Computed values

At the r²SCAN-D4//ωB97X-D3(BJ) level, the gas-phase dissociative ionization e⁻ + Rh(dmae)2 → Rh(dmae)⁺ + dmae + 2 e⁻ (dmae: 2-dimethylaminoethoxo) (remark: not checked against measurements) shows a minimum energy thermochemically required for the reaction at 0 K of 10.83 eV.
According to ωB97X-D3(BJ), the transition structure for RhH(OH)Cl(CO) formation from RhCl(CO) and H2O by gas-phase oxidative addition (via the spin-triplet route) has an O-H distance (breaking bond) of 1.63 Å, a Mayer bond order (MBO) of the O–H bond being broken of 0.20, a Rh-O distance (forming bond) of 2.02 Å, a Mayer bond order of the developing rhodium–oxygen bond of 0.72, a Rh-H distance (forming bond) of 1.53 Å and a Mayer bond order of the developing rhodium–hydrogen bond of 0.75.
According to ωB97M-V//ωB97X-D3(BJ), the gas-phase ion-pair formation e⁻ + InMe2(GeH3) → InMe(GeH3)⁺ + CH3⁻ + e⁻ (remark: not checked against measurements) has a minimum energy thermochemically required for the reaction at 0 K of 8.56 eV.
According to r²SCAN+rVV10 on rescaled rev-vdW-DF2 geometries, O_Al in RuAl(110) (top surface layer, Al/Ru-terminated) (O moves off-site on relaxation) (remark: the same calculation in rev-vdW-DF2 missed its lab check on pure metals; the slab may have a lower magnetic state; metastable, as the impurity lies lower away from the site) has an E_f(O_Al) referenced to H2O(g) − H2(g) and solid Al of 2.68 eV and a segregation energy ΔE_seg referenced to a like site 4.2 Å beneath the surface (negative values favour this site) of -2.06 eV.
At the transition-state theory on r²SCAN+rVV10 level, RuO4 adsorbed on a full inhibitor layer of aniline (bound by aniline → C6H6N* + ½ H2; 5.4 per nm²), less one molecule per cell, on bare Cu(111) (1.48 nm² cell, gas at 10 Pa) (remark: not checked against measurements; it binds more strongly between the inhibitors; the adsorbed precursor is ionized, so this holds only at about one per cell; with estimated vibrations) shows a log10 θ_eq of the intact molecule at 250 °C, neglecting reactions of -5.6.
At the HSE06+D3(BJ) level, near-interface V_O, amorphous HfO2 on 1L WSe2 (2.0 Å into the amorphous HfO2 from interface 1, total charge 0, reaction: the O vacancy + H2 → 2 H on its cations) (remark: one path at one site in one model; the H2 is bound to the site; a doubtful saddle; no saddle lies above both ends; not checked against measurements) shows a relative energy of the transition state (zero: separated neutral site and H2 gas molecule) of -0.19 eV.
At the r²SCAN+rVV10 level, XeF2/freestanding 1L-MoS2 with V_S in the top S plane at a concentration of 1 per 16 sites of that plane (molecularly adsorbed at 0.72 per nm²) (remark: at best metastable, as a reacted form is lower in r2SCAN+rVV10) shows a shortest adsorbate-surface Xe(ads)···S(surf) contact (non-bonded) of 3.76 Å and a largest change in xenon-fluorine bond length on adsorption of 0.006 Å.
At the r²SCAN (VASP) level, Sb on Ag's site at the intrinsic stacking fault on (111) in Ag [Fm-3m] shows a Q_Bader(Sb), site nearest the fault plane of 0.0 e, a minimum Sb–Ag separation for the site nearest the fault plane of 2.950 Å, a distance of the Sb atom from its nominal position when occupying the site nearest the fault plane of 0.00 Å, a Bader charge on Sb in the bulk-like region far from the fault of 0.0 e, a smallest antimony–silver separation well away from the fault of 2.948 Å and an off-site shift Δr(Sb) at a site remote from the fault of 0.00 Å.
At the ωB97M-V//ωB97X-D3(BJ) level, the gas-phase dissociation GaMe2(OSiMe3)⁻ → GaMe2 + OSiMe3⁻ (remark: not checked against measurements) shows a reaction energy for dissociation at 0 K of 2.09 eV.
According to RPBE//r²SCAN+rVV10, the reaction O(surface) + 2 HF(g) → 2 F(surface) + H2O(g) on reconstructed fluorinated monoclinic HfO2(-111) surface bearing F, after replacement of 2.3 O atoms per nm² with 2 F each (periodic surface cell, 1.31 nm² in area) (remark: not checked against measurements; a rebuilt layer, which a real surface needn't reach) has a mean ΔE_rxn from zero up to this coverage of -1.13 eV and an average reaction energy from 1.5 per nm² to this coverage of -0.96 eV.
According to ωB97M-V//ωB97X-D3(BJ), gaseous ZrF3(NMe2) (name: (dimethylamido)trifluorozirconium) has a N 2p contribution to the hole orbital after ionisation without geometry relaxation of 65 %, a H 1s contribution to the hole orbital after ionisation without geometry relaxation of 17 %, a Zr 4d contribution to the hole orbital after ionisation without geometry relaxation of 9 %, a C 2p contribution to the hole orbital after ionisation without geometry relaxation of 4 % and a root-mean-square (RMS) radius of the orbital from which the electron is removed in vertical ionization of 1.6 Å.
At the r²SCAN molecular dynamics level, one impact of a neutral 15 eV He atom on bare W(100) (incident along the normal, on a line that passes 1.63 Å from W at the top and 1.06 Å from W 1.5 Å below the top, slab at 0 K, depths below the host's highest atom, negative above it) (remark: one trajectory, not a mean) shows a depth of the projectile at t = 16.3 fs of 0.75 Å, a depth of the projectile at t = 20 fs of 1.17 Å, a depth of the projectile at t = 23.6 fs of 1.47 Å, a depth of the projectile at t = 32.7 fs of 2.09 Å, a depth of the projectile at t = 69 fs of 1.30 Å and a depth of the projectile at t = 100.7 fs of -0.74 Å.